Calculated properties

According to r2SCAN molecular dynamics, the recoil ejection of HfF4 from the surface of rearranged form of amorphous HfO2 with F, then modified (O replaced by 2 F: 2.5 per nm²) (kick along the outward normal to the group HfF4 as a whole with ligands that it shared with its neighbours, which has 1 Hf-F, 1 Hf-O and 3 F-Hf bonds to the surface and whose Hf lies 1.86 Å below the highest atom, 1.19 nm² cell at 0 K) (remark: not checked against measurements; may be off, as the trajectory didn't conserve energy well; a learned potential made the glass) has an est. post-escape outward K.E. of HfF<sub>4</sub> (recoil energy 9.157 eV) of 0.52 eV.